First-principles data

Within DFT (PBE), In3B3P5As [P3m1] (-1% uniaxial strain along [0001]) is found to have a lattice constant a of 3.705 Å, a lattice constant c of 18.95 Å, a mass per unit volume of 4.473 g cm⁻³, a mean NN distance of 2.187 Å, a shortest P nearest-neighbour distance of 1.952 Å and a maximum first-shell bond length around phosphorus of 2.476 Å.
Within DFT (r2SCAN), ordered CdS₀.₅Se₀.₅ [P-6m2] (+2.4% (0001) biaxial strain) is found to have a lowest zone-center optical phonon frequency (negative if imaginary) of 47.99 cm^-1.
When MoN (phase not stated) is measured, the density is 9180 kg/m³. delta2-molybdenum mononitride was studied in DFT (r2SCAN), where its lattice constant a equals 2.853 Å, its lattice constant c equals 5.675 Å, its mass per unit volume equals 9.125 g cm⁻³, its mean NN distance equals 2.174 Å, its shortest N nearest-neighbour distance equals 2.174 Å and its maximum first-shell bond length around nitrogen equals 2.174 Å.
InAuO [Cmme] was studied in DFT (PBEsol), where its DOS within ~0.2 eV of EF equals 0.093 states/eV per atom.
Within LAK, ordered Sn₀.₂₅Ge₀.₆₂₅Si₀.₁₂₅ [P3m1] (uniaxially strained by +1.5% along [0001]) is found to have a volume per atom of 27 Å³ per atom.
Within DFT (r2SCAN), Pb₂TiSnO₆ [I4mm] (+0.8% (001) biaxial strain) is found to have a volume per atom of 13 Å³ per atom.
Ti2Mo5CrN8 [P3m1] (+2% biaxial strain in the (0001) plane) was studied in DFT (PBE), where its calculated Eg equals 0.0 eV.
Within DFT (r2SCAN), IrPtSi2 [Pmn21] is found to have a lattice constant a of 3.546 Å, a unit-cell parameter b of 5.446 Å, a lattice constant c of 6.046 Å, a mass per unit volume of 12.61 g cm⁻³, a mean NN distance of 2.399 Å and a shortest Pt nearest-neighbour distance of 2.399 Å.
Within LAK, CSi₂O₆ [C2] (remark: doubtful: it includes the strain energy of another functional's geometry) is found to have a formation energy per atom of -2.3 eV per atom.
Within DFT (PBE), K₄AgCl₅ [Immm] is found to have a volume per atom of 30 Å³ per atom.
Within DFT (r2SCAN), HfZrTi₂Si₂Ge₂ [Pm] (-1% (100) biaxial strain) is found to have a volume per atom of 16 Å³ per atom.
Pt₂NiCu₃ [P-3m1] (+1% (0001) biaxial strain) was studied in DFT (PBE), where its net magnetic moment μ equals 0.1 Bohr magnetons per atom.
Measurements on PbFCl (P4/nmm) find a = 4.106, c = 7.23 Å (matlockite) and a density of 7.05 g/cm³ (matlockite). Within DFT (PBE), matlockite PbFCl is found to have a lattice constant a of 4.143 Å, a lattice constant c of 7.369 Å, a mass per unit volume of 6.869 g cm⁻³ and a mean NN distance of 2.751 Å.
VBrCl [Cm] was studied in PBE+D3(BJ), where its shortest Br nearest-neighbour distance equals 2.581 Å and its maximum first-shell bond length around bromine equals 2.593 Å.
KCuH₂O₂ [Amm2] was studied in SevenNet-l3i5 (machine-learned potential), where its formation energy per atom equals -0.7 eV per atom.
In the lab, Ga2O3 (β, C2/m) shows a formation enthalpy of -260.3 kcal/mol (298 K). Within BLYP, α-gallium sesquioxide (remark: doubtful: it includes the strain energy of another functional's geometry) is found to have a formation energy per atom of -1.8 eV per atom.
Within DFT (LDA), Sn₂PbSeTe₂ [P3m1] is found to have a GH of 27.86 GPa, an E_Hill of 70.04 GPa, an elastic modulus C11 of 93.99 GPa, an elastic modulus C12 of 22.14 GPa, an elastic modulus C13 of 34.75 GPa and an elastic modulus C33 of 64.34 GPa.
Within DFT (PBEsol), Au4InSn [R3] is found to have a volume per atom of 19 Å³ per atom.
Within hybrid DFT (HSE06), Al₆P₂As₃Sb [Cm] (uniaxially strained by +0.8% along [001]) is found to have a calculated Eg of 2.1 eV.
Within DFT (PBE), TaNb₂N₃ [Cm] (+1.5% (001) biaxial strain) is found to have a maximum first-shell bond length around nitrogen of 2.274 Å and a (001) out-of-plane strain of -0.849 %.
Na₃AgH₄O₄ [Cm] (uniaxially strained by -0.75% along [010]) was studied in DFT (PBEsol), where its lattice constant a equals 10.89 Å, its unit-cell parameter b equals 6.891 Å, its lattice constant c equals 3.390 Å, its mass per unit volume equals 3.293 g cm⁻³, its mean NN distance equals 1.427 Å and its shortest Ag nearest-neighbour distance equals 2.399 Å.
SrCa₂F₆ [P-3m1] (-2.4% (0001) biaxial strain) was studied in PBE+D3(BJ), where its calculated Eg^dir equals 7.513 eV.
MgMn₅S₃Se₃ [P3m1] (-1.5% (10-10) biaxial strain) was studied in DFT (PBE), where its net magnetic moment μ equals 2.1 Bohr magnetons per atom.
Li₈GeO₆ [P6₃cm] (uniaxially strained by +1.5% along [1-100]) was studied in DFT (r2SCAN), where its direction-averaged hole mass mh (harmonic mean) equals 2.343 m_0, its energy relative to the unstrained structure equals 0.839 meV/atom and its uniaxial stress σ (positive in tension) equals 1.914 GPa.